Simulation summary

Crystal; Space group; System; Theory; Remark; Result; measured
Zn3Se2Te; P3m1, no. 156; neutral tellurium-on-selenium antisite (Te(Se)) (site 1 of 2), 24-atom cell, from the pure elements; DFT (PBEsol); -; energy of formation 0.57 eV; -
ordered Ga0.875Al0.125Te0.25Se0.75; P3m1, no. 156; indium substituting for gallium (In(Ga)) (site 3 of 7), 1 in 28; r2SCAN+D3(BJ)-ATM; -; "calculated largest energy gap near the Fermi level 1.141 eV; calculated occupied-unoccupied gap 1.141 eV"; -
indium tin telluride InSnTe; R-3m, no. 166; -; HSEsol; -; calculated energy band gap 0.18 eV; -
ordered Cd0.2Zn0.8Se0.8Te0.2; I-4m2, no. 119; (100) face, 4.1 Å film; r2SCAN meta-GGA; -; surface energy σ 0.31 J m-2; -
scandium ruthenium carbide ScRuC2; P4/nmm, no. 129; -; HISS; -; V/N 11.4 Å3/atom; -
lanthanum chromium boride LaCrB4; Cmmm, no. 65; -; r2SCAN meta-GGA; -; "a-axis lattice constant 7.737 angstrom; b 9.502 angstrom; cell length c 3.579 angstrom; crystallographic density D_x 5.911 g/cc; average distance from each atom to its closest neighbor 1.990 angstrom; Cr–neighbour distance averaged over the 11 closest atoms 2.318 angstrom"; -
ZnAl2SnN4; Pm; In substituting for Sn, 1 in 4; DFT-LDA; doubtful: it includes the strain energy of another functional's geometry; substitution energy 1.10 eV; -
inverse spinel Fe3O4; -; -; HSE06 hybrid DFT; -; largest atomic spin magnetic moment 4.017 μB; ordered moment 3.6 μB (single crystal, for Fe, 298 K, B (octahedral) site, possibly 1.2% Ti, room temperature uncertain)